DFT results

compound	space group	functional	shear modulus [GPa]	Young's modulus [GPa]
zinc-blende CuI	-	r²SCAN	16	42
FeNa2O7Rh3	P63/mmc	r2SCAN+U	77	198
BIr5PtScSn	Imm2	r²SCAN	118	308
Fe2MnPt	P4/mmm	r²SCAN	45	124
Cu2Mn	Pmma	r²SCAN	51	136
C2Hf3Ir	P63/mmc	r²SCAN	117	297
Co8Ge	I4/mmm	GGA-PBEsol	103	269
BeF7LiTi	R3	r²SCAN	10	25
Al2O6W	P-31m	r2SCAN+U	186	453
Mg5NiTe8Zn2	Imm2	r²SCAN	15	40
HfFeP	Pnma	GGA-PBEsol	137	343
FeGe4La2	Amm2	GGA-PBEsol	48	120
GaO4V2	P2/c	r2SCAN+U	78	206
LaMo2O7Th	Imma	r2SCAN+U	85	222
C6Co8Sn3Ti9	P4/mmm	r²SCAN	124	307
Ta3Mo3ReOs	Ia-3	r²SCAN	132	342
LuCo2Zn4	I4/mmm	r²SCAN	63	161
Mo2O3	R-3c	r²SCAN	169	425
Al2F15Sb3	R3	r²SCAN	14	37
D03 Ta3W	Fm-3m	r²SCAN	75	202
FeIr3	P63/mmc	r²SCAN	137	358
SrFeO(BO3)	Pnma	r2SCAN+U	48	126
SiB20P20	P1	r²SCAN	168	378
CuMnO4Sb	Imma	r2SCAN+U	47	124